Simulation summary

At the WC level, orthorhombic InGaAsBi [Pmm2] (remark: doubtful: differences from other cells or methods may come from unequal k-meshes, smearings or other settings; without LO-TO splitting) shows an ω_max(Γ) of 211 cm^-1.
According to GGA-PBEsol, CSi5 [P3m1] has a mean density of states in a window of roughly ±0.2 eV centred on E_F of 0.133 states/eV per atom.
According to GGA-PBE, trigonal ordered CdS0.5Se0.5 [P3m1] has a softest optical mode frequency at q = 0 (negative if unstable) of 35.00 cm^-1.
According to LDA, ScAl3N4 [Pm-3m] (remark: doubtful: it includes the strain energy of another functional's geometry) has a ΔE_f of -1.68 eV atom⁻¹.